| Formula | Symmetry | Case | Method | Remark | Result |
|---|---|---|---|---|---|
| ordered WSe0.5S1.5 (0001) | P-6m2, No. 187 | S-terminated, with W, S, S, W, S and Se beneath, from the bulk band edges | r2SCAN+rVV10 | - | electron affinity 4.18 eV |
| AgKO | I4/mmm, No. 139 | Ni incorporated on the Ag sublattice | r2SCAN with HSE06 band edges | - | (1+/0) charge transition level above the VBM 1.05 eV; (1+/0) charge transition level below the CBM 1.89 eV |
| SnBaF6 (11-20) | R-3, No. 148 | F-terminated, with F, F and BaSn beneath, from the bulk band edges | DFT-r2SCAN | - | electron affinity 3.59 eV |
| ZnSb2O4 | P42/mbc, No. 135 | Li incorporated on the Zn sublattice, at the allowed chemical potentials that minimize its formation energy | r2SCAN with HSE06 band edges | further charges may be stable | E_f(q = 0, E_F = E_VBM) 1.79 eV; E_f(q = -1, E_F = E_VBM) 2.50 eV |
| Al2ZnS4 (001) | I-4, No. 82 | terminated by a half layer of Al, with 2 S beneath, from the bulk band edges | DFT-r2SCAN | - | VBM depth below vacuum 8.20 eV |
| ZrSiO4 | I41/amd | F on O's site next to a vacancy of O | DFT-HSE06 | the host may rearrange around F_O(-1) | complex binding energy for (F_O-V_O)^{1-} formed from F_O^{1-} + V_O^{0} (positive = bound) 0.38 eV; complex binding energy for (F_O-V_O)^{2-} formed from F_O^{1-} + V_O^{1-} (positive = bound) 0.50 eV |
| Ca2Ge | Fm-3m, No. 225 | Na incorporated on the Ca sublattice, at the allowed chemical potentials that minimize its formation energy | r2SCAN with HSE06 band edges | further charges may be stable | formation energy ΔE_f with the Fermi level at the center of the bandgap 0.75 eV |
| Ba3Sb2O6 | P-1 | (01-1) surface, ending in Ba over O | DFT-r2SCAN | - | outward relaxation of surface Ba atoms relative to the slab center -0.07 Å |